NbNiB (space group Cmcm) by DFT-r2SCAN => R(450 nm) 52 %, R(550 nm) 55 %, R(633 nm) 56 %, R(650 nm) 57 %
Ag₃CaO₄ (space group Pm3̄n) by DFT-r2SCAN => R(450 nm) 16 %, R(550 nm) 24 %, R(633 nm) 9 %, R(650 nm) 6 %
Ga₂PtSrSi (space group Imm2) by DFT-r2SCAN => R(450 nm) 55 %, R(550 nm) 54 %, R(633 nm) 48 %, R(650 nm) 49 %
Nb₃CS₃ (space group P2₁/m) by DFT-r2SCAN => R(450 nm) 37 %, R(550 nm) 53 %, R(633 nm) 53 %, R(650 nm) 53 %
TcPaSiH₂ (space group Cmcm) by DFT-r2SCAN => R(450 nm) 43 %, R(550 nm) 54 %, R(633 nm) 56 %, R(650 nm) 55 %
RuScB₄ (space group Pbam) by DFT-r2SCAN => R(450 nm) 44 %, R(550 nm) 48 %, R(633 nm) 44 %, R(650 nm) 45 %
Al₃Tb₂Ge₄ (space group Cmce) by DFT-r2SCAN => R(450 nm) 61 %, R(550 nm) 63 %, R(633 nm) 63 %, R(650 nm) 63 %
IrVTi₂ (space group P4/mmm) by DFT-r2SCAN => R(450 nm) 48 %, R(550 nm) 53 %, R(633 nm) 58 %, R(650 nm) 59 %